Simulation summary

a free-standing (011) film of 8 cation layers cut from monoclinic (P21/c) HfO2, with 3 × (O added as a peroxide) on each face per 37 Å² cell by r2SCAN+rVV10 (remark: not checked against measurements) → mean bond length of O bound to 3 cations (at the face with the lower vacuum level) 2.12 Å, mean Bader charge of O bound to 3 cations (at the face with the lower vacuum level) -1.29 e, mean bond length of peroxide O bound to 2 cations (at the face with the lower vacuum level) 2.17 Å, mean Bader charge of peroxide O bound to 2 cations (at the face with the lower vacuum level) -0.65 e, mean bond length of peroxide O bound to 3 cations (at the face with the lower vacuum level) 2.17 Å, mean Bader charge of peroxide O bound to 3 cations (at the face with the lower vacuum level) -0.72 e
a free-standing (111) film of 5 cation layers cut from polar orthorhombic (Pca21) ZrO2, polar axis c, with 4 H2O taken up on each face per 46 Å² cell by r2SCAN+rVV10 (remark: not checked against measurements) → mean bond length of O bound to 3 cations (at the polarization's positive face) 2.12 Å, mean Bader charge of O bound to 3 cations (at the polarization's positive face) -1.32 e, mean bond length of O bound to 4 cations (at the polarization's positive face) 2.21 Å, mean Bader charge of O bound to 4 cations (at the polarization's positive face) -1.35 e, mean bond length of OH bound to 1 cation (at the polarization's positive face) 2.14 Å, mean Bader charge of OH bound to 1 cation (at the polarization's positive face) -0.71 e
free-standing (101) slab of tetragonal (P42/nmc) Hf0.5Zr0.5O2 with 3 cation layers, indexed on a 3.6 × 3.6 × 5.2 Å cell, Hf and Zr in alternate planes, in-plane lattice relaxed, with areas as cut, bare by r2SCAN+rVV10 (remark: not checked against measurements; the film left that phase as it relaxed, and what it became depends on the search) → mean bond length of O bound to 3 cations (at the surface) 2.17 Å, mean Bader charge of O bound to 3 cations (at the surface) -1.34 e, mean bond length of O bound to 4 cations (at the surface) 2.17 Å, mean Bader charge of O bound to 4 cations (at the surface) -1.35 e